{"formula": "ordered Sn0.3Ge0.3Si0.4", "sg": "Cm", "case": "P_Ge defect (next to 1 Ge, 1 Si and 2 Sn), 1 in 9", "xc": "r²SCAN", "lattice parameter along the a axis [Å]": 13.64, "b lattice parameter [Å]": 4.139, "c-axis length [Å]": 10.07, "average distance from the impurity site to the 4 nearest atoms [Å]": 2.490, "relative variation of the volume per atom [%]": -0.558}
{"formula": "CaGe2P2", "sg": "R-3m", "case": "Sn_Ge defect, 1 in 14", "xc": "r2SCAN+rVV10", "lattice parameter along the a axis [Å]": 3.828, "c-axis length [Å]": 24.49, "average distance from the impurity site to the 3 nearest atoms [Å]": 2.649, "relative variation of the volume per atom [%]": 1.518}
{"formula": "SrClBr", "sg": "P4/nmm", "xc": "r²SCAN", "lattice parameter along the a axis [Å]": 5.098, "c-axis length [Å]": 7.192}
{"formula": "Mg3CdSn2O8", "sg": "Imm2", "xc": "HSE06", "lattice parameter along the a axis [Å]": 6.142, "b lattice parameter [Å]": 6.297, "c-axis length [Å]": 8.767}